formula & space group & method & result \\
\hline
lithium pyrosilicate & #113 & DFT-HSE06 & calculated minimum direct band gap 6.90 eV \\
Cs₂CdSnTe₄ & #121 & DFT-HSE06 & calculated minimum direct band gap 2.14 eV \\
Cd₃AsI₂Cl & #6 & DFT-HSE06 & calculated minimum direct band gap 1.72 eV \\
ScMoO4 & P-1 & DFT-r2SCAN & calculated minimum direct band gap 1.01 eV \\
Bi₃InS₆ & #11 & DFT-HSE06 & calculated minimum direct band gap 1.78 eV \\
Ag₂Mg₂TeO₆ & #12 & DFT-HSE06 & calculated minimum direct band gap 2.84 eV \\
gamma-lead tetragermanate & - & DFT-HSE06 & calculated minimum direct band gap 5.40 eV \\
barium bromate & #43 & r2SCANh & calculated minimum direct band gap 6.12 eV; calculated band-gap energy (incl. SOC) 5.97 eV; ρ_calc 4.03 g/cc; energy above the convex hull of competing phases 176 meV/atom \\
Cu₂CdGeSe₂S₂ & #5 & DFT-HSE06 & calculated minimum direct band gap 1.23 eV \\
alpha-titanium nitride bromide & #59 & HSE06+D3 & calculated minimum direct band gap 1.60 eV; ρ_calc 4.50 g/cc; energy above the convex hull of competing phases 8 meV/atom \\
Na₄WO₅ & #2 & DFT-HSE06 & calculated minimum direct band gap 5.07 eV \\
ZnSiAsP & #9 & DFT-HSE06 & calculated minimum direct band gap 1.81 eV; calculated band-gap energy (incl. SOC) 1.78 eV \\